Calculated properties

According to r²SCAN+rVV10, the band of the Ru-O stretch of OH bonded to Ru (mixed with the Ru-O stretch of O bonded to Ru and Si; one mode per cell) at the reacting site after the step O-Ru(C5H5)* + H2O + H2O → O-Ru(OH)* + CpH + H2O (earlier: RuCp2 binds at O-H and loses Cp as CpH) on (101)-oriented alpha-cristobalite SiO2 with 4.9 Q3 Si-OH surface sites per nm² (computational cell 1.6 nm² in area) (remark: the product may have lower forms) has a mean bond distance of the stretching bonds of 1.947 Å and an axial component of the bond's Cartesian interatomic force constant of 16.4 eV/Å².